DFT results

r2SCAN+rVV10 predicts that indium aluminum niobium selenide (InAlNbSe<sub>5</sub>) (#1) has an E<sub>f</sub> of -0.83 eV per atom.
r2SCAN+rVV10 gives lithium manganese sulfide (Li<sub>2</sub>MnS<sub>2</sub>) (#139) an E<sub>f</sub> of -1.01 eV per atom.
DFT-r2SCAN gives Ca4AuSb3 (C2/c) an E<sub>f</sub> of -1.07 eV per atom.
r2SCAN+rVV10 predicts that the Sr-Sn compound SrSn<sub>4</sub> (#166) has an E<sub>f</sub> of -0.33 eV per atom.
r2SCAN+rVV10 gives lithium copper indium telluride (LiCuIn<sub>2</sub>Te<sub>4</sub>) (#7) an E<sub>f</sub> of -0.53 eV per atom.
r2SCAN+rVV10 predicts that yttrium scandium hafnium selenide (YScHfSe<sub>5</sub>) (#12) has an E<sub>f</sub> of -1.85 eV per atom.
DFT-r2SCAN predicts that Mn3NiSi (P213) has an E<sub>f</sub> of -0.33 eV per atom.
r2SCAN+rVV10 predicts that silver gold telluride (Ag<sub>5</sub>Au<sub>3</sub>Te<sub>4</sub>) (#80) has an E<sub>f</sub> of -0.05 eV per atom.
DFT-r2SCAN predicts that ruthenium silicide (RuSi<sub>3</sub>) (#139) has an E<sub>f</sub> of -0.09 eV per atom.
r2SCAN+rVV10 predicts that P<sub>4</sub>PtSi<sub>2</sub> (#147) has an E<sub>f</sub> of -0.40 eV per atom.
r2SCAN+U gives copper cobalt oxide (Cu<sub>2</sub>Co<sub>3</sub>O<sub>5</sub>) (#160) an E<sub>f</sub> of -1.05 eV per atom.
DFT-r2SCAN predicts that IrLi<sub>2</sub>Se<sub>5</sub>Te (#11) has an E<sub>f</sub> of -0.61 eV per atom.
DFT-r2SCAN gives Na<sub>2</sub>NiO<sub>4</sub>Si (#10) an E<sub>f</sub> of -2.05 eV per atom.
r2SCAN+rVV10 gives (AsF3)(BF3) (P-1) an E<sub>f</sub> of -2.64 eV per atom.
DFT-r2SCAN gives B<sub>38</sub>Ba<sub>7</sub>O<sub>6</sub> (#148) an E<sub>f</sub> of -0.89 eV per atom.
DFT-r2SCAN predicts that hafnium titanium carbide (HfTi<sub>2</sub>C<sub>3</sub>) (#71) has an E<sub>f</sub> of -0.97 eV per atom.
r2SCAN+U gives manganese gallium oxide (MnGa<sub>3</sub>O<sub>6</sub>) (#2) an E<sub>f</sub> of -2.13 eV per atom.
SCAN predicts that Al2SiO5 (C2/c) has an E<sub>f</sub> of -3.17 eV per atom. As measured, Al2SiO5 (sillimanite, Pnma) has a formation enthalpy of -2587.8 kJ/mol, or -3.3526 eV/atom (298 K).
DFT-PBEsol predicts that La9Co2Bi9 (I4/mmm) has an E<sub>f</sub> of -0.85 eV per atom.
DFT-r2SCAN predicts that the Ti-V-Al compound TiV<sub>2</sub>Al (#216) has an E<sub>f</sub> of -0.25 eV per atom.
r2SCAN+U predicts that PdTiO2 (Pmma) has an E<sub>f</sub> of -2.43 eV per atom.
DFT-r2SCAN gives the Mn-Co-Ga compound Mn<sub>2</sub>Co<sub>4</sub>Ga (#166) an E<sub>f</sub> of -0.16 eV per atom.
DFT-HSE06 predicts that lanthanum yttrium iridium oxide (LaYIrO<sub>5</sub>) (#12) has an E<sub>f</sub> of -2.58 eV per atom.
r2SCAN+rVV10 predicts that FeGeTe3 (R3m) has an E<sub>f</sub> of -0.03 eV per atom.
DFT-r2SCAN gives Fe3Ni4 (I4/mmm) an E<sub>f</sub> of -0.03 eV per atom.
DFT-r2SCAN predicts that strontium calcium silver fluoride (SrCaAgF<sub>5</sub>) (#63) has an E<sub>f</sub> of -3.45 eV per atom.
DFT-r2SCAN predicts that Ba2Mg3O5 (P4/nmm) has an E<sub>f</sub> of -2.83 eV per atom.
DFT-r2SCAN predicts that the Mn-Ni-Au compound Mn<sub>2</sub>NiAu (#139) has an E<sub>f</sub> of -0.22 eV per atom.
DFT-r2SCAN predicts that cobalt palladium silicide (CoPd<sub>5</sub>Si<sub>3</sub>) (#38) has an E<sub>f</sub> of -0.54 eV per atom.
DFT-r2SCAN gives MoCr2Al8 (C2/m) an E<sub>f</sub> of -0.21 eV per atom.
DFT-r2SCAN predicts that scandium zirconium tantalum carbide (ScZrTa<sub>3</sub>C<sub>5</sub>) (#160) has an E<sub>f</sub> of -0.84 eV per atom.
DFT-r2SCAN predicts that the Tb-Fe-Ga compound Tb<sub>2</sub>FeGa<sub>8</sub> (#123) has an E<sub>f</sub> of -0.45 eV per atom.